Simulation summary

At the PBEsol level, hexagonal BaCuSb (P63/mmc, hexagonal) (+0.5% biaxial strain in the (10-10) plane) shows a lattice constant c of 9.457 Å, a density of 6.324 g/cm³, a mean distance to the nearest neighbour of 2.919 Å, a shortest distance from Sb to its first shell of neighbours of 2.620 Å, a longest distance from Sb to its first shell of neighbours of 2.629 Å and a strain normal to the (10-10) plane of -0.356 %. In experiments on unstrained BaCuSb (BeZrSi type, P63/mmc), a = 4.614, c = 9.412 Å.
According to r2SCAN, rhombohedral Ca4Co3Ir3Pb2 (R-3m, rhombohedral) has a lattice constant a of 5.491 Å, a lattice constant c of 27.09 Å, a density of 9.356 g/cm³, a mean distance to the nearest neighbour of 2.859 Å, a shortest distance from Ca to its first shell of neighbours of 3.035 Å and a longest distance from Ca to its first shell of neighbours of 3.511 Å.